crystal & case & theory & remark & result \\
\hline
α-cristobalite SiO$_{2}$(101) with a single-silanol density of 4.9 nm⁻² & band of the Si-O stretch of O bonded to In and Si (one mode per cell) at the reacting site after the step O-SiMe3* + InMe3 → O-InMe2* + SiMe4 (earlier: SiMe3(NMe2) binds at O-H and loses NMe2 as HNMe2), 1.6 nm² supercell & r²SCAN+rVV10 & the product may have lower forms & mean length of the stretching bonds 1.594 Å; Cartesian force constant between the bond's two atoms (along the bond) 30.5 eV/Å² \\
amorphous Si3N4 with 4.3 NH2 and 4.3 NH per nm² & band of the symmetric N-C stretch of CH3 bonded to N (mixed with the rock of CH3 bonded to N; the higher in wavenumber of 2 such; 2 modes per cell) at the reacting site after the step N-H* + Hf(NMe2)4 → N-Hf(NMe2)3* + HNMe2, 1.2 nm² cell & rev-vdW-DF2 & one small patch, and a learned potential made the glass; the product may have lower forms & mean length of the stretching bonds 1.453 Å \\
Si(100)-(2×1), with one H on each dimer atom & band of the O-C stretch of CH3 bonded to O (mixed with the Si-O stretch of O bonded to C and Si; 2 modes per cell) at the reacting site after the step Si-H* + SiPh(OMe)3 → Si-SiPh(OMe)2* + MeOH, 1.2 nm² cell & PBEsol & the product may have lower forms & mean length of the stretching bonds 1.419 Å \\